[r²SCAN+rVV10] clean (110) surface of NiAl, Mo atom (bonded to 6 F, and to Ni of the surface) of intact adsorbed MoF6, adsorbed at an areal density of 1.08/nm² (remark: partly dissociated, with a bond stretched by over 18%): smallest bond length d(Mo–F) = 1.85 angstrom, Mo-F bond length (max) = 2.21 angstrom, Mo–Ni(surf) bond length = 2.46 angstrom, height above the topmost non-hydrogen atom of the adsorbate-free surface = 2.2 angstrom
[r²SCAN+rVV10] TiN(111), with a full layer of O in the places of the next N, and H on one O in three, Mo atom (bonded to 6 F, and to Ti of the surface) of intact adsorbed MoF6, coverage 1.08 per nm² (remark: an idealized termination; may be in another magnetic state; a bond of the surface opens): smallest bond length d(Mo–F) = 1.84 angstrom, Mo-F bond length (max) = 2.12 angstrom, Mo–Ti(surf) bond length = 2.53 angstrom, height above the topmost non-hydrogen atom of the adsorbate-free surface = 3.5 angstrom
[r²SCAN+rVV10] pristine (001) facet of C54-type TiSi2, Mo atom (bonded to 6 F, and to 2 Si of the surface) of intact adsorbed MoF6, adsorbed at an areal density of 0.64/nm² (remark: the thin slab distorts; the surface is metastable, as it has a lower form; partly dissociated, with a bond stretched by over 18%; at best metastable, as a reacted form is lower; a bond of the surface opens): smallest bond length d(Mo–F) = 1.86 angstrom, Mo-F bond length (max) = 2.25 angstrom, minimum adsorbate–substrate bond length d(Mo–Si) = 2.49 angstrom, d_max(Mo–Si) to the surface = 2.89 angstrom, height above the topmost non-hydrogen atom of the adsorbate-free surface = 1.7 angstrom
[r²SCAN+rVV10] amorphous InGaZnO4 with a surface OH density of 6.9 nm⁻², Mo atom (in F6Mo; bonded to 6 F, and to O of the surface) of reacted MoF6 (turned into F6MoO (with O from the slab, on In and Zn)), adsorbed at an areal density of 0.86/nm² (remark: one small patch, and a learned potential made the glass; the surface is metastable, as it has a lower form; other products may be lower): smallest bond length d(Mo–F) = 1.85 angstrom, Mo-F bond length (max) = 2.07 angstrom, Mo–O(surf) bond length = 1.66 angstrom, height above the topmost non-hydrogen atom of the adsorbate-free surface = 1.2 angstrom
[r²SCAN+rVV10] hydroxylated α-Al2O3(0001), with 15.3 bridging OH per nm², Mo atom (in F4Mo; bonded to 4 F, and to 3 O of the surface) of the adsorbed product of the step O-H* + O-MoF5* → (O)2MoF4* + HF (earlier: MoF6 binds at O-H and loses F as HF), coverage 0.73 per nm² (remark: the product may have lower forms): smallest bond length d(Mo–F) = 1.87 angstrom, Mo-F bond length (max) = 1.94 angstrom, minimum adsorbate–substrate bond length d(Mo–O) = 1.85 angstrom, d_max(Mo–O) to the surface = 2.32 angstrom, height above the topmost non-hydrogen atom of the adsorbate-free surface = 1.2 angstrom
[r²SCAN+rVV10] Mo(110)-(2×1) with 0.5 ML of O in threefold hollow sites, Mo atom (bonded to 6 F) of intact adsorbed MoF6, adsorbed at an areal density of 0.89/nm² (remark: partly dissociated, with a bond stretched by over 18%; at best metastable, as a reacted form is lower; a bond of the surface opens): smallest bond length d(Mo–F) = 1.83 angstrom, Mo-F bond length (max) = 2.18 angstrom, height above the topmost non-hydrogen atom of the adsorbate-free surface = 2.3 angstrom
[r²SCAN+rVV10] bare Cu(111), Mo atom (bonded to 6 F) of intact adsorbed MoF6, coverage 1.14 per nm²: smallest bond length d(Mo–F) = 1.83 angstrom, Mo-F bond length (max) = 1.98 angstrom, height above the topmost non-hydrogen atom of the adsorbate-free surface = 3.4 angstrom